Computed values

TiGaSb [P4/nmm]; OFR2; mean density of states in a window of roughly ±0.2 eV centred on EF 0.839 states/eV per atom